Relaxed structures from a DFT study of Cu on Si's site in SiC (F-43m); 3C polytype

They can include metastable forms, forms that only their symmetry keeps from distorting, and reference structures, such as a clean host or a free molecule. Many lattices were held, and may come from another functional. Learned potentials proposed many of the starting structures, and made any amorphous part.

A supercell with the defect (108 C, 1 Cu and 107 Si atoms, net moment 3 μB), relaxed in HSE06:
216
Lattice="0 13.0701 0 -13.0701 0 0 0 0 13.0701" pbc="T T T"
Si -8.714 0 0
Si -4.357 0 0
Cu 0.001 0 -0.001
Si -6.535 2.179 0
Si -2.186 2.186 0.009
Si -4.361 4.361 0.002
Si 0 4.356 0
Si -10.891 6.535 0
Si -6.535 6.535 0
Si -2.179 6.535 0
Si -8.709 8.709 0.002
Si 0 8.713 0
Si -10.884 10.884 0.009
Si -6.535 10.891 0
C -7.624 1.089 1.089
C -3.272 1.092 1.092
C -9.793 3.277 1.09
C -5.448 3.269 1.09
C -1.092 3.272 1.092
C -11.981 5.446 1.089
C -7.622 5.448 1.09
C -3.269 5.448 1.09
C -9.801 7.622 1.09
C -5.448 7.622 1.09
C -1.089 7.624 1.089
C -11.978 9.798 1.092
C -7.622 9.801 1.09
C -3.276 9.794 1.09
C -9.799 11.978 1.092
C -5.446 11.981 1.089
C -11.907 1.163 1.164
C -1.163 11.907 1.163
Si -6.535 0 2.179
Si -2.186 0.009 2.186
Si -8.712 2.179 2.179
Si -4.36 2.18 2.181
Si -0.009 2.186 2.186
Si -10.891 4.358 2.179
Si -6.536 4.358 2.179
Si -2.181 4.36 2.181
Si -8.713 6.535 2.18
Si -4.357 6.536 2.179
Si 0 6.535 2.179
Si -10.89 8.71 2.181
Si -6.534 8.713 2.179
Si -2.179 8.713 2.179
Si -13.061 10.884 2.186
Si -8.711 10.89 2.181
Si -4.357 10.891 2.179
Si -10.884 13.061 2.186
C -9.793 1.09 3.277
C -5.448 1.09 3.269
C -1.092 1.092 3.272
C -11.98 3.277 3.277
C -7.624 3.269 3.268
C -3.269 3.269 3.269
C -9.802 5.446 3.268
C -5.446 5.446 3.268
C -1.09 5.448 3.269
C -11.98 7.622 3.269
C -7.624 7.624 3.268
C -3.268 7.624 3.268
C -9.801 9.801 3.269
C -5.446 9.802 3.268
C -1.09 9.794 3.276
C -11.978 11.978 3.272
C -7.622 11.98 3.269
C -3.276 11.98 3.276
Si -4.361 0.002 4.361
Si 0 0 4.357
Si -10.891 2.179 4.358
Si -6.536 2.179 4.358
Si -2.181 2.18 4.36
Si -8.713 4.357 4.357
Si -4.358 4.358 4.358
Si -0.002 4.361 4.361
Si -10.891 6.535 4.358
Si -6.535 6.535 4.357
Si -2.179 6.536 4.357
Si -13.068 8.709 4.361
Si -8.712 8.712 4.358
Si -4.357 8.713 4.357
Si -10.89 10.89 4.36
Si -6.534 10.891 4.357
Si -2.179 10.891 4.357
Si -8.709 13.068 4.361
C -11.981 1.089 5.446
C -7.622 1.09 5.448
C -3.269 1.09 5.448
C -9.802 3.268 5.447
C -5.446 3.268 5.446
C -1.09 3.269 5.448
C -11.98 5.448 5.448
C -7.624 5.446 5.446
C -3.268 5.446 5.446
C -9.802 7.624 5.446
C -5.446 7.624 5.446
C -1.09 7.622 5.448
C -11.98 9.801 5.448
C -7.624 9.802 5.446
C -3.268 9.802 5.446
C -9.801 11.98 5.448
C -5.448 11.98 5.448
C -1.089 11.981 5.446
Si -10.891 0 6.535
Si -6.535 0 6.535
Si -2.179 0 6.535
Si -8.713 2.179 6.535
Si -4.358 2.179 6.536
Si 0 2.179 6.535
Si -10.891 4.357 6.535
Si -6.535 4.357 6.535
Si -2.179 4.357 6.536
Si -8.713 6.535 6.535
Si -4.357 6.535 6.535
Si 0 6.535 6.535
Si -10.891 8.713 6.536
Si -6.535 8.713 6.535
Si -2.179 8.713 6.534
Si -8.713 10.891 6.536
Si -4.357 10.891 6.534
Si 0 10.891 6.535
C -9.801 1.09 7.623
C -5.448 1.09 7.622
C -1.089 1.089 7.624
C -11.98 3.269 7.623
C -7.624 3.268 7.624
C -3.268 3.269 7.624
C -9.802 5.446 7.624
C -5.446 5.446 7.624
C -1.09 5.448 7.622
C -11.98 7.622 7.622
C -7.624 7.624 7.624
C -3.268 7.624 7.624
C -9.802 9.802 7.624
C -5.446 9.802 7.624
C -1.09 9.801 7.622
C -11.981 11.981 7.624
C -7.622 11.98 7.622
C -3.269 11.98 7.622
Si -8.709 0.002 8.709
Si 0 0 8.714
Si -10.89 2.18 8.711
Si -6.535 2.179 8.713
Si -2.179 2.179 8.712
Si -13.068 4.361 8.709
Si -8.713 4.358 8.713
Si -4.357 4.357 8.713
Si -10.891 6.535 8.713
Si -6.535 6.535 8.713
Si -2.179 6.535 8.713
Si -8.713 8.713 8.713
Si -4.358 8.712 8.712
Si -0.002 8.709 8.709
Si -10.891 10.891 8.712
Si -6.536 10.891 8.713
Si -2.181 10.89 8.71
Si -4.361 13.068 8.709
C -11.978 1.092 9.799
C -7.623 1.09 9.801
C -3.277 1.09 9.793
C -9.802 3.269 9.802
C -5.447 3.268 9.802
C -1.09 3.277 9.793
C -11.98 5.447 9.801
C -7.624 5.446 9.802
C -3.268 5.446 9.802
C -9.802 7.624 9.802
C -5.446 7.624 9.802
C -1.09 7.622 9.801
C -11.98 9.793 9.793
C -7.624 9.802 9.802
C -3.269 9.801 9.801
C -9.793 11.98 9.793
C -5.448 11.98 9.801
C -1.092 11.978 9.798
Si -10.884 0.008 10.884
Si -6.535 0 10.892
Si -13.062 2.186 10.884
Si -8.711 2.18 10.89
Si -4.358 2.179 10.891
Si -10.89 4.359 10.89
Si -6.535 4.357 10.891
Si -2.179 4.358 10.891
Si -8.713 6.535 10.891
Si -4.357 6.534 10.891
Si 0 6.535 10.891
Si -10.891 8.712 10.891
Si -6.535 8.712 10.891
Si -2.181 8.71 10.89
Si -8.712 10.891 10.891
Si -4.36 10.89 10.89
Si -0.009 10.884 10.884
Si -2.186 13.061 10.884
C -1.164 1.163 11.907
C -11.907 11.906 11.907
C -9.799 1.092 11.978
C -5.446 1.089 11.981
C -11.978 3.271 11.978
C -7.623 3.269 11.98
C -3.277 3.277 11.98
C -9.801 5.447 11.98
C -5.448 5.448 11.98
C -1.089 5.446 11.981
C -11.981 7.624 11.981
C -7.622 7.622 11.98
C -3.269 7.622 11.98
C -9.793 9.793 11.98
C -5.448 9.801 11.98
C -1.092 9.798 11.978
C -7.624 11.981 11.981
C -3.272 11.978 11.978
Si -10.884 2.186 13.062
Si -8.709 4.361 13.068
Si -4.361 8.709 13.068
Si -2.186 10.884 13.061

A supercell with the defect (108 C, 1 Cu and 107 Si atoms, net moment 1 μB), relaxed in HSE06:
216
Lattice="0 13.0701 0 -13.0701 0 0 0 0 13.0701" pbc="T T T"
Si -8.713 0 0
Si -4.357 -0.001 0
Si -6.535 2.179 0
Si -2.185 2.183 0.009
Si -4.361 4.36 0.002
Si 0 4.357 0
Si -10.891 6.535 0
Si -6.535 6.535 0
Si -2.179 6.535 0
Si -8.71 8.709 0.002
Si -0.001 8.713 -0.001
Si -10.887 10.885 0.009
Si -6.535 10.891 0
Cu -0.002 13.068 -0.001
C -7.624 1.089 1.089
C -3.273 1.092 1.092
C -9.79 3.28 1.091
C -5.448 3.269 1.09
C -1.092 3.272 1.092
C -11.981 5.446 1.089
C -7.621 5.449 1.09
C -3.269 5.448 1.09
C -9.801 7.622 1.09
C -5.448 7.622 1.09
C -1.089 7.624 1.089
C -11.978 9.797 1.092
C -7.622 9.801 1.09
C -3.278 9.792 1.089
C -9.798 11.978 1.092
C -5.446 11.981 1.089
C -11.889 1.181 1.178
C -1.159 11.911 1.154
Si -6.535 0 2.179
Si -2.184 0.007 2.181
Si -8.711 2.18 2.179
Si -4.36 2.18 2.18
Si -0.011 2.191 2.19
Si -10.89 4.36 2.179
Si -6.535 4.358 2.18
Si -2.181 4.36 2.181
Si -8.712 6.535 2.18
Si -4.357 6.536 2.179
Si 0 6.535 2.179
Si -10.89 8.71 2.18
Si -6.534 8.713 2.179
Si -2.18 8.713 2.178
Si -13.063 10.886 2.181
Si -8.71 10.889 2.181
Si -4.357 10.89 2.178
Si -10.879 13.059 2.189
C -9.791 1.091 3.278
C -5.447 1.09 3.269
C -1.092 1.091 3.27
C -11.979 3.279 3.278
C -7.623 3.269 3.269
C -3.269 3.269 3.269
C -9.801 5.447 3.269
C -5.446 5.447 3.268
C -1.091 5.448 3.269
C -11.98 7.623 3.269
C -7.623 7.624 3.268
C -3.268 7.624 3.268
C -9.802 9.801 3.269
C -5.446 9.802 3.268
C -1.09 9.795 3.274
C -11.979 11.978 3.27
C -7.622 11.98 3.269
C -3.275 11.98 3.275
Si -4.36 0.001 4.36
Si 0 0 4.356
Si -10.891 2.179 4.359
Si -6.535 2.179 4.358
Si -2.181 2.18 4.359
Si -8.713 4.357 4.358
Si -4.357 4.358 4.358
Si -0.002 4.362 4.362
Si -10.891 6.535 4.358
Si -6.535 6.535 4.358
Si -2.18 6.536 4.357
Si -13.069 8.71 4.36
Si -8.712 8.713 4.358
Si -4.357 8.713 4.357
Si -10.89 10.889 4.359
Si -6.534 10.89 4.357
Si -2.178 10.892 4.356
Si -8.708 13.068 4.362
C -11.981 1.089 5.445
C -7.622 1.09 5.449
C -3.269 1.09 5.447
C -9.801 3.269 5.447
C -5.446 3.268 5.446
C -1.09 3.269 5.447
C -11.98 5.448 5.449
C -7.624 5.446 5.446
C -3.268 5.446 5.446
C -9.802 7.624 5.446
C -5.446 7.624 5.446
C -1.09 7.623 5.448
C -11.98 9.801 5.447
C -7.624 9.802 5.446
C -3.268 9.802 5.446
C -9.801 11.98 5.447
C -5.447 11.98 5.448
C -1.089 11.981 5.445
Si -10.892 0 6.535
Si -6.535 0 6.535
Si -2.178 0 6.535
Si -8.713 2.179 6.535
Si -4.357 2.179 6.536
Si 0 2.178 6.535
Si -10.891 4.358 6.535
Si -6.535 4.357 6.535
Si -2.179 4.357 6.536
Si -8.713 6.535 6.535
Si -4.357 6.535 6.535
Si 0 6.535 6.535
Si -10.891 8.713 6.536
Si -6.535 8.713 6.535
Si -2.179 8.713 6.535
Si -8.713 10.891 6.536
Si -4.357 10.891 6.535
Si 0 10.892 6.535
C -9.801 1.09 7.623
C -5.448 1.089 7.622
C -1.089 1.089 7.624
C -11.98 3.269 7.623
C -7.624 3.268 7.624
C -3.268 3.268 7.624
C -9.802 5.446 7.624
C -5.446 5.446 7.624
C -1.09 5.448 7.622
C -11.981 7.622 7.622
C -7.624 7.624 7.624
C -3.268 7.624 7.624
C -9.802 9.802 7.624
C -5.446 9.802 7.624
C -1.09 9.801 7.622
C -11.981 11.981 7.624
C -7.622 11.98 7.622
C -3.269 11.98 7.622
Si -8.71 0.002 8.71
Si -0.001 -0.001 8.714
Si -10.89 2.18 8.711
Si -6.534 2.179 8.713
Si -2.179 2.178 8.713
Si -13.068 4.36 8.71
Si -8.712 4.358 8.712
Si -4.357 4.357 8.713
Si -10.891 6.536 8.712
Si -6.535 6.535 8.713
Si -2.179 6.535 8.713
Si -8.713 8.713 8.713
Si -4.357 8.713 8.713
Si -0.002 8.709 8.709
Si -10.892 10.891 8.713
Si -6.536 10.891 8.713
Si -2.18 10.89 8.712
Si -4.361 13.068 8.709
C -11.979 1.091 9.799
C -7.622 1.09 9.801
C -3.277 1.089 9.793
C -9.801 3.269 9.801
C -5.446 3.268 9.802
C -1.09 3.275 9.795
C -11.98 5.448 9.801
C -7.624 5.446 9.802
C -3.268 5.446 9.802
C -9.802 7.624 9.802
C -5.446 7.624 9.802
C -1.09 7.622 9.801
C -11.981 9.793 9.793
C -7.624 9.802 9.802
C -3.269 9.802 9.802
C -9.795 11.98 9.795
C -5.448 11.98 9.801
C -1.092 11.978 9.8
Si -10.888 0.008 10.887
Si -6.535 0 10.891
Si -13.062 2.182 10.887
Si -8.71 2.18 10.889
Si -4.357 2.178 10.891
Si -10.89 4.36 10.889
Si -6.534 4.357 10.89
Si -2.179 4.357 10.891
Si -8.713 6.536 10.89
Si -4.357 6.534 10.891
Si 0 6.535 10.891
Si -10.892 8.713 10.891
Si -6.535 8.713 10.891
Si -2.18 8.711 10.89
Si -8.713 10.891 10.891
Si -4.359 10.89 10.89
Si -0.007 10.885 10.887
Si -2.185 13.063 10.887
C -1.159 1.157 11.913
C -11.913 11.911 11.913
C -9.798 1.092 11.978
C -5.446 1.089 11.981
C -11.978 3.272 11.978
C -7.622 3.269 11.98
C -3.276 3.276 11.98
C -9.801 5.448 11.98
C -5.448 5.448 11.98
C -1.089 5.445 11.981
C -11.981 7.624 11.981
C -7.622 7.622 11.98
C -3.269 7.622 11.98
C -9.794 9.794 11.98
C -5.448 9.801 11.98
C -1.092 9.798 11.979
C -7.625 11.981 11.981
C -3.272 11.978 11.979
Si -10.878 2.193 13.058
Si -8.707 4.363 13.067
Si -4.361 8.709 13.068
Si -2.186 10.884 13.063
